DFT results

At the GAM level, the La_Sr defect (site 1 of 2) in ZnIrSr2 [R3m] (1/14 substitution) shows an average DOS within approximately ±0.4 eV of the Fermi level of 0.618 states/eV per atom.
At the AM05 level, BiMnCa2O6 [C2/m] shows a theoretical band-gap energy of 0.00 eV.
At the LDA level, Hg3STe2 [Imm2] shows a formation energy per atom of -0.18 eV/atom.
At the r²SCAN+SOC level, Al6Rh5Ir [C2/m] shows an average DOS within approximately ±0.4 eV of the Fermi level of 0.312 states/eV per atom.
At the PET-OMat-S (machine-learned potential) level, Al2Ag2Se3S [C2] shows a formation energy per atom of -0.66 eV/atom.
At the HSE06 level, the W_Nb defect in L12 Ru3Nb [Pm-3m] (1/8 substitution) shows an average DOS within approximately ±0.4 eV of the Fermi level of 0.836 states/eV per atom.
At the LDA level, Rb4NaAgLi2Te4 [I-42m] shows a cell volume per atom of 31.0 Å³ per atom.
At the MACE-MPA-0 (machine-learned potential) level, NiTaTi2 [P4/mmm] (remark: doubtful: it relaxed to a cell whose proportions differ from the given one's by over 8%) shows a frequency of the lowest Γ-point optical mode (negative values denote imaginary frequencies) of 124.3 cm⁻¹.